Relaxed structures from a DFT study of these cases:
- a 2-atom Re cluster on Rh(111)
- a single Re adatom on Rh(111)
- a 3-atom Re cluster on Rh(111)
- a 4-atom Re cluster on Rh(111)
- a 5-atom Re cluster on Rh(111)
- a 6-atom Re cluster on Rh(111)

They can include metastable forms and reference structures, such as a clean host or a free molecule. Learned potentials proposed many of the starting structures, and made any amorphous part.

A slab (Re6Rh64), relaxed in PBEsol with the first 32 atoms held:
70
Lattice="10.692 0 0 5.346 9.2596 0 0 0 25.047" pbc="T T F"
Rh 1.336 0.772 1.996
Rh 4.01 0.772 1.996
Rh 6.682 0.772 1.996
Rh 9.356 0.772 1.996
Rh 2.673 3.087 1.996
Rh 5.346 3.087 1.996
Rh 8.019 3.087 1.996
Rh 10.692 3.087 1.996
Rh 4.01 5.401 1.996
Rh 6.682 5.401 1.996
Rh 9.356 5.401 1.996
Rh 12.028 5.401 1.996
Rh 5.346 7.716 1.996
Rh 8.019 7.716 1.996
Rh 10.692 7.716 1.996
Rh 13.365 7.716 1.996
Rh 2.673 1.543 4.178
Rh 5.346 1.543 4.178
Rh 8.019 1.543 4.178
Rh 10.692 1.543 4.178
Rh 4.01 3.858 4.178
Rh 6.682 3.858 4.178
Rh 9.356 3.858 4.178
Rh 12.028 3.858 4.178
Rh 5.346 6.173 4.178
Rh 8.019 6.173 4.178
Rh 10.692 6.173 4.178
Rh 13.365 6.173 4.178
Rh 6.682 8.488 4.178
Rh 9.356 8.488 4.178
Rh 12.028 8.488 4.178
Rh 14.702 8.488 4.178
Rh 5.346 0 6.348
Rh 8.02 0 6.348
Rh 1.337 2.315 6.326
Rh 4.023 2.312 6.339
Rh 6.683 2.315 6.32
Rh 9.343 2.312 6.339
Rh 5.349 4.632 6.315
Rh 8.016 4.632 6.315
Rh 10.688 4.642 6.339
Rh 13.37 4.642 6.338
Rh 4.01 6.944 6.32
Rh 6.683 6.941 6.315
Rh 9.355 6.944 6.32
Rh 12.029 6.944 6.348
Rh 8.028 9.25 6.339
Rh 16.03 9.25 6.339
Rh 1.337 0.793 8.486
Rh 4.005 0.774 8.511
Rh 9.36 0.774 8.511
Rh 5.301 3.036 8.544
Rh 8.065 3.036 8.544
Rh 2.655 3.076 8.486
Rh 10.711 3.076 8.486
Rh 3.943 5.387 8.544
Rh 6.683 5.402 8.456
Rh 9.422 5.387 8.544
Rh 12.029 5.396 8.511
Rh 5.325 7.781 8.544
Rh 8.04 7.781 8.544
Rh 6.683 0.735 8.598
Rh 10.724 7.735 8.598
Rh 13.333 7.735 8.598
Re 6.683 2.506 10.519
Re 5.396 4.659 10.512
Re 7.97 4.658 10.512
Re 4.175 6.849 10.518
Re 9.19 6.849 10.519
Re 6.683 6.888 10.512

A slab (Re6Rh64), relaxed in PBEsol with the first 32 atoms held:
70
Lattice="10.692 0 0 5.346 9.2596 0 0 0 25.047" pbc="T T F"
Rh 1.336 0.772 1.996
Rh 4.01 0.772 1.996
Rh 6.682 0.772 1.996
Rh 9.356 0.772 1.996
Rh 2.673 3.087 1.996
Rh 5.346 3.087 1.996
Rh 8.019 3.087 1.996
Rh 10.692 3.087 1.996
Rh 4.01 5.401 1.996
Rh 6.682 5.401 1.996
Rh 9.356 5.401 1.996
Rh 12.028 5.401 1.996
Rh 5.346 7.716 1.996
Rh 8.019 7.716 1.996
Rh 10.692 7.716 1.996
Rh 13.365 7.716 1.996
Rh 2.673 1.543 4.178
Rh 5.346 1.543 4.178
Rh 8.019 1.543 4.178
Rh 10.692 1.543 4.178
Rh 4.01 3.858 4.178
Rh 6.682 3.858 4.178
Rh 9.356 3.858 4.178
Rh 12.028 3.858 4.178
Rh 5.346 6.173 4.178
Rh 8.019 6.173 4.178
Rh 10.692 6.173 4.178
Rh 13.365 6.173 4.178
Rh 6.682 8.488 4.178
Rh 9.356 8.488 4.178
Rh 12.028 8.488 4.178
Rh 14.702 8.488 4.178
Rh 2.665 -0.001 6.304
Rh 10.69 0 6.343
Rh 4.013 2.309 6.302
Rh 6.699 2.318 6.315
Rh 9.352 2.32 6.349
Rh 12.019 2.322 6.314
Rh 5.356 4.641 6.315
Rh 8.018 4.629 6.341
Rh 13.365 4.633 6.317
Rh 9.352 6.945 6.343
Rh 12.03 6.933 6.34
Rh 14.7 6.944 6.335
Rh 6.676 6.951 6.342
Rh 10.691 9.258 6.345
Rh 8.011 0.008 6.35
Rh 10.702 4.626 6.361
Rh 2.678 3.064 8.437
Rh 5.358 3.09 8.42
Rh 1.286 0.736 8.498
Rh 4.031 0.68 8.518
Rh 9.342 0.766 8.51
Rh 9.358 5.418 8.508
Rh 4.001 5.465 8.522
Rh 5.326 7.723 8.509
Rh 10.717 7.682 8.498
Rh 13.355 7.733 8.497
Rh 6.682 0.749 8.568
Rh 8.034 3.107 8.585
Rh 10.62 3.12 8.612
Rh 12.031 5.4 8.629
Rh 6.737 5.458 8.593
Rh 8.009 7.711 8.591
Re 4.094 2.226 10.509
Re 12.059 2.401 10.486
Re 5.427 4.566 10.481
Re 2.574 0.306 10.563
Re 6.541 2.508 10.569
Re 2.83 4.397 10.551

A slab (Re6Rh64), relaxed in PBEsol with the first 32 atoms held:
70
Lattice="10.692 0 0 5.346 9.2596 0 0 0 25.047" pbc="T T F"
Rh 1.336 0.772 1.996
Rh 4.01 0.772 1.996
Rh 6.682 0.772 1.996
Rh 9.356 0.772 1.996
Rh 2.673 3.087 1.996
Rh 5.346 3.087 1.996
Rh 8.019 3.087 1.996
Rh 10.692 3.087 1.996
Rh 4.01 5.401 1.996
Rh 6.682 5.401 1.996
Rh 9.356 5.401 1.996
Rh 12.028 5.401 1.996
Rh 5.346 7.716 1.996
Rh 8.019 7.716 1.996
Rh 10.692 7.716 1.996
Rh 13.365 7.716 1.996
Rh 2.673 1.543 4.178
Rh 5.346 1.543 4.178
Rh 8.019 1.543 4.178
Rh 10.692 1.543 4.178
Rh 4.01 3.858 4.178
Rh 6.682 3.858 4.178
Rh 9.356 3.858 4.178
Rh 12.028 3.858 4.178
Rh 5.346 6.173 4.178
Rh 8.019 6.173 4.178
Rh 10.692 6.173 4.178
Rh 13.365 6.173 4.178
Rh 6.682 8.488 4.178
Rh 9.356 8.488 4.178
Rh 12.028 8.488 4.178
Rh 14.702 8.488 4.178
Rh 5.334 0.012 6.314
Rh 8.023 0.017 6.315
Rh 6.678 2.32 6.34
Rh 9.358 2.311 6.34
Rh 2.679 4.612 6.307
Rh 5.349 4.622 6.34
Rh 8.016 4.628 6.337
Rh 10.68 4.619 6.322
Rh 4.025 6.941 6.312
Rh 6.681 6.949 6.343
Rh 9.342 6.939 6.326
Rh 12.05 6.959 6.261
Rh 2.682 0.003 6.368
Rh 1.344 2.321 6.368
Rh 4.007 2.313 6.367
Rh 5.344 9.258 6.36
Rh 12.017 5.418 8.38
Rh 10.698 7.7 8.398
Rh 13.368 7.715 8.421
Rh 1.37 0.79 8.514
Rh 6.651 0.823 8.53
Rh 5.353 3.09 8.499
Rh 8.03 3.106 8.504
Rh 10.69 3.077 8.514
Rh 4.041 5.35 8.517
Rh 6.707 5.399 8.505
Rh 8.007 7.719 8.513
Rh 9.401 0.821 8.6
Rh 5.405 7.727 8.606
Rh 4.019 0.753 8.677
Rh 2.658 3.112 8.697
Rh 9.332 5.386 8.672
Re 10.833 6.217 10.499
Re 14.561 6.964 10.501
Re 13.344 9.127 10.489
Re 12.998 5.139 10.575
Re 10.982 8.64 10.605
Re 12.725 7.386 12.082

A slab (Re6Rh64), relaxed in PBEsol with the first 32 atoms held:
70
Lattice="10.692 0 0 5.346 9.2596 0 0 0 25.047" pbc="T T F"
Rh 1.336 0.772 1.996
Rh 4.01 0.772 1.996
Rh 6.682 0.772 1.996
Rh 9.356 0.772 1.996
Rh 2.673 3.087 1.996
Rh 5.346 3.087 1.996
Rh 8.019 3.087 1.996
Rh 10.692 3.087 1.996
Rh 4.01 5.401 1.996
Rh 6.682 5.401 1.996
Rh 9.356 5.401 1.996
Rh 12.028 5.401 1.996
Rh 5.346 7.716 1.996
Rh 8.019 7.716 1.996
Rh 10.692 7.716 1.996
Rh 13.365 7.716 1.996
Rh 2.673 1.543 4.178
Rh 5.346 1.543 4.178
Rh 8.019 1.543 4.178
Rh 10.692 1.543 4.178
Rh 4.01 3.858 4.178
Rh 6.682 3.858 4.178
Rh 9.356 3.858 4.178
Rh 12.028 3.858 4.178
Rh 5.346 6.173 4.178
Rh 8.019 6.173 4.178
Rh 10.692 6.173 4.178
Rh 13.365 6.173 4.178
Rh 6.682 8.488 4.178
Rh 9.356 8.488 4.178
Rh 12.028 8.488 4.178
Rh 14.702 8.488 4.178
Rh 1.338 2.308 6.339
Rh 4.018 2.317 6.336
Rh 6.683 2.32 6.34
Rh 9.349 2.317 6.335
Rh 5.349 4.633 6.323
Rh 8.017 4.633 6.322
Rh 10.695 4.638 6.326
Rh 13.362 4.639 6.327
Rh 6.683 6.93 6.329
Rh 9.357 6.948 6.303
Rh 14.702 6.948 6.302
Rh 5.343 9.247 6.344
Rh 8.023 9.247 6.343
Rh 10.693 9.255 6.343
Rh 13.365 9.255 6.343
Rh 12.029 6.949 6.352
Rh 1.337 0.792 8.494
Rh 4.015 0.793 8.5
Rh 6.682 0.768 8.505
Rh 9.35 0.794 8.5
Rh 2.666 3.079 8.496
Rh 10.703 3.078 8.496
Rh 3.931 5.396 8.463
Rh 6.684 5.35 8.487
Rh 9.436 5.393 8.463
Rh 12.029 5.391 8.506
Rh 5.317 7.783 8.532
Rh 8.048 7.782 8.532
Rh 5.324 3.036 8.581
Rh 8.045 3.036 8.578
Rh 10.712 7.737 8.619
Rh 13.344 7.739 8.619
Re 5.235 4.685 10.539
Re 8.129 4.685 10.539
Re 4.115 6.813 10.507
Re 9.249 6.812 10.507
Re 6.682 6.929 10.486
Re 6.682 5.275 12.29

A slab (Re6Rh64, net moment 5.9 μB), relaxed in r2SCAN+rVV10 with the first 32 atoms held:
70
Lattice="10.7147 0 0 5.3573 9.2792 0 0 0 25.1" pbc="T T F"
Rh 1.339 0.774 2
Rh 4.019 0.774 2
Rh 6.696 0.774 2
Rh 9.376 0.774 2
Rh 2.679 3.093 2
Rh 5.357 3.093 2
Rh 8.036 3.093 2
Rh 10.715 3.093 2
Rh 4.019 5.412 2
Rh 6.696 5.412 2
Rh 9.376 5.412 2
Rh 12.054 5.412 2
Rh 5.357 7.732 2
Rh 8.036 7.732 2
Rh 10.715 7.732 2
Rh 13.393 7.732 2
Rh 2.679 1.546 4.187
Rh 5.357 1.546 4.187
Rh 8.036 1.546 4.187
Rh 10.715 1.546 4.187
Rh 4.019 3.866 4.187
Rh 6.696 3.866 4.187
Rh 9.376 3.866 4.187
Rh 12.054 3.866 4.187
Rh 5.357 6.186 4.187
Rh 8.036 6.186 4.187
Rh 10.715 6.186 4.187
Rh 13.393 6.186 4.187
Rh 6.696 8.506 4.187
Rh 9.376 8.506 4.187
Rh 12.054 8.506 4.187
Rh 14.733 8.506 4.187
Rh 6.697 2.319 6.333
Rh 5.362 4.642 6.327
Rh 8.031 4.642 6.327
Rh 4.017 6.959 6.333
Rh 6.697 6.953 6.327
Rh 9.376 6.959 6.333
Rh 5.356 0.001 6.359
Rh 8.037 0 6.359
Rh 1.339 2.32 6.351
Rh 4.032 2.318 6.357
Rh 9.361 2.318 6.357
Rh 10.709 4.652 6.357
Rh 13.399 4.652 6.357
Rh 12.054 6.958 6.359
Rh 8.044 9.268 6.357
Rh 16.064 9.268 6.357
Rh 1.339 0.795 8.515
Rh 4.015 0.775 8.537
Rh 9.378 0.775 8.537
Rh 2.66 3.082 8.515
Rh 10.734 3.082 8.515
Rh 6.697 5.413 8.47
Rh 12.054 5.409 8.537
Rh 6.697 0.73 8.636
Rh 5.313 3.038 8.563
Rh 8.081 3.038 8.563
Rh 3.948 5.402 8.563
Rh 9.445 5.402 8.563
Rh 5.332 7.798 8.563
Rh 8.061 7.798 8.563
Rh 10.752 7.754 8.636
Rh 13.356 7.754 8.636
Re 6.697 2.51 10.541
Re 5.411 4.67 10.526
Re 7.982 4.671 10.526
Re 4.183 6.864 10.54
Re 6.697 6.897 10.526
Re 9.21 6.864 10.541

A slab (Re6Rh64), relaxed in RPBE with the first 32 atoms held:
70
Lattice="10.9002 0 0 5.4501 9.4399 0 0 0 25.5347" pbc="T T F"
Rh 1.362 0.787 2.035
Rh 4.088 0.787 2.035
Rh 6.812 0.787 2.035
Rh 9.538 0.787 2.035
Rh 2.725 3.147 2.035
Rh 5.45 3.147 2.035
Rh 8.175 3.147 2.035
Rh 10.9 3.147 2.035
Rh 4.088 5.506 2.035
Rh 6.812 5.506 2.035
Rh 9.538 5.506 2.035
Rh 12.262 5.506 2.035
Rh 5.45 7.866 2.035
Rh 8.175 7.866 2.035
Rh 10.9 7.866 2.035
Rh 13.625 7.866 2.035
Rh 2.725 1.573 4.259
Rh 5.45 1.573 4.259
Rh 8.175 1.573 4.259
Rh 10.9 1.573 4.259
Rh 4.088 3.933 4.259
Rh 6.812 3.933 4.259
Rh 9.538 3.933 4.259
Rh 12.262 3.933 4.259
Rh 5.45 6.293 4.259
Rh 8.175 6.293 4.259
Rh 10.9 6.293 4.259
Rh 13.625 6.293 4.259
Rh 6.812 8.653 4.259
Rh 9.538 8.653 4.259
Rh 12.262 8.653 4.259
Rh 14.988 8.653 4.259
Rh 1.363 2.36 6.444
Rh 6.813 2.36 6.439
Rh 5.454 4.722 6.433
Rh 8.171 4.722 6.432
Rh 4.088 7.08 6.439
Rh 6.813 7.075 6.432
Rh 9.538 7.08 6.439
Rh 5.451 -0.001 6.468
Rh 8.175 -0.001 6.467
Rh 4.104 2.358 6.458
Rh 9.521 2.358 6.458
Rh 10.894 4.735 6.458
Rh 13.632 4.735 6.457
Rh 12.263 7.08 6.467
Rh 8.185 9.426 6.458
Rh 16.341 9.427 6.458
Rh 1.363 0.808 8.644
Rh 2.706 3.135 8.644
Rh 10.919 3.135 8.644
Rh 6.813 5.506 8.609
Rh 4.083 0.789 8.669
Rh 9.543 0.789 8.669
Rh 5.403 3.091 8.717
Rh 8.222 3.091 8.717
Rh 4.016 5.493 8.717
Rh 9.609 5.493 8.717
Rh 12.263 5.501 8.669
Rh 5.426 7.935 8.716
Rh 8.2 7.935 8.717
Rh 6.813 0.75 8.78
Rh 10.931 7.884 8.78
Rh 13.594 7.884 8.78
Re 6.813 2.585 10.723
Re 5.515 4.757 10.695
Re 8.111 4.757 10.695
Re 4.282 6.967 10.723
Re 6.813 7.006 10.695
Re 9.343 6.967 10.723

A slab (Re6Rh64, net moment 5 μB), relaxed in r2SCAN+rVV10 with the first 32 atoms held:
70
Lattice="10.7147 0 0 5.3573 9.2792 0 0 0 25.1" pbc="T T F"
Rh 1.339 0.774 2
Rh 4.019 0.774 2
Rh 6.696 0.774 2
Rh 9.376 0.774 2
Rh 2.679 3.093 2
Rh 5.357 3.093 2
Rh 8.036 3.093 2
Rh 10.715 3.093 2
Rh 4.019 5.412 2
Rh 6.696 5.412 2
Rh 9.376 5.412 2
Rh 12.054 5.412 2
Rh 5.357 7.732 2
Rh 8.036 7.732 2
Rh 10.715 7.732 2
Rh 13.393 7.732 2
Rh 2.679 1.546 4.187
Rh 5.357 1.546 4.187
Rh 8.036 1.546 4.187
Rh 10.715 1.546 4.187
Rh 4.019 3.866 4.187
Rh 6.696 3.866 4.187
Rh 9.376 3.866 4.187
Rh 12.054 3.866 4.187
Rh 5.357 6.186 4.187
Rh 8.036 6.186 4.187
Rh 10.715 6.186 4.187
Rh 13.393 6.186 4.187
Rh 6.696 8.506 4.187
Rh 9.376 8.506 4.187
Rh 12.054 8.506 4.187
Rh 14.733 8.506 4.187
Rh 5.347 0.009 6.331
Rh 8.041 0.018 6.329
Rh 2.683 4.624 6.32
Rh 10.703 4.628 6.336
Rh 4.035 6.957 6.325
Rh 9.36 6.953 6.341
Rh 12.076 6.974 6.275
Rh 2.687 0.003 6.386
Rh 1.346 2.325 6.386
Rh 4.019 2.32 6.376
Rh 6.692 2.323 6.361
Rh 9.376 2.318 6.357
Rh 5.361 4.632 6.36
Rh 8.032 4.637 6.356
Rh 6.695 6.961 6.36
Rh 16.069 9.277 6.375
Rh 12.045 5.432 8.405
Rh 10.72 7.718 8.424
Rh 13.397 7.732 8.438
Rh 1.37 0.792 8.544
Rh 5.361 3.093 8.528
Rh 8.046 3.112 8.534
Rh 10.714 3.086 8.538
Rh 4.046 5.357 8.533
Rh 6.721 5.409 8.536
Rh 8.025 7.736 8.537
Rh 6.664 0.821 8.554
Rh 9.425 0.826 8.628
Rh 5.421 7.745 8.634
Rh 4.025 0.759 8.7
Rh 2.665 3.115 8.726
Rh 9.351 5.397 8.71
Re 10.859 6.225 10.527
Re 14.603 6.979 10.515
Re 13.389 9.146 10.512
Re 13.029 5.16 10.612
Re 11.024 8.65 10.648
Re 12.779 7.412 12.114

A slab (Re6Rh64, net moment 0.6 μB), relaxed in RPBE with the first 32 atoms held:
70
Lattice="10.9002 0 0 5.4501 9.4399 0 0 0 25.5347" pbc="T T F"
Rh 1.362 0.787 2.035
Rh 4.088 0.787 2.035
Rh 6.812 0.787 2.035
Rh 9.538 0.787 2.035
Rh 2.725 3.147 2.035
Rh 5.45 3.147 2.035
Rh 8.175 3.147 2.035
Rh 10.9 3.147 2.035
Rh 4.088 5.506 2.035
Rh 6.812 5.506 2.035
Rh 9.538 5.506 2.035
Rh 12.262 5.506 2.035
Rh 5.45 7.866 2.035
Rh 8.175 7.866 2.035
Rh 10.9 7.866 2.035
Rh 13.625 7.866 2.035
Rh 2.725 1.573 4.259
Rh 5.45 1.573 4.259
Rh 8.175 1.573 4.259
Rh 10.9 1.573 4.259
Rh 4.088 3.933 4.259
Rh 6.812 3.933 4.259
Rh 9.538 3.933 4.259
Rh 12.262 3.933 4.259
Rh 5.45 6.293 4.259
Rh 8.175 6.293 4.259
Rh 10.9 6.293 4.259
Rh 13.625 6.293 4.259
Rh 6.812 8.653 4.259
Rh 9.538 8.653 4.259
Rh 12.262 8.653 4.259
Rh 14.988 8.653 4.259
Rh 5.438 0.011 6.433
Rh 8.179 0.018 6.432
Rh 2.73 4.702 6.425
Rh 10.888 4.709 6.44
Rh 4.104 7.076 6.429
Rh 9.524 7.075 6.445
Rh 12.286 7.096 6.376
Rh 2.735 0.004 6.488
Rh 1.371 2.366 6.488
Rh 4.085 2.358 6.487
Rh 6.807 2.364 6.459
Rh 9.54 2.355 6.459
Rh 5.452 4.712 6.459
Rh 8.173 4.718 6.457
Rh 6.81 7.084 6.462
Rh 16.348 9.437 6.481
Rh 12.25 5.524 8.54
Rh 10.906 7.85 8.56
Rh 13.629 7.865 8.576
Rh 1.398 0.807 8.681
Rh 6.781 0.84 8.7
Rh 5.457 3.15 8.662
Rh 10.896 3.134 8.674
Rh 8.188 3.171 8.667
Rh 4.121 5.453 8.686
Rh 6.842 5.504 8.667
Rh 8.159 7.87 8.673
Rh 9.582 0.838 8.78
Rh 5.51 7.874 8.787
Rh 4.101 0.764 8.863
Rh 2.708 3.18 8.887
Rh 9.518 5.493 8.865
Re 11.061 6.348 10.692
Re 14.827 7.1 10.689
Re 13.598 9.288 10.677
Re 13.245 5.263 10.769
Re 11.215 8.792 10.801
Re 12.987 7.539 12.302
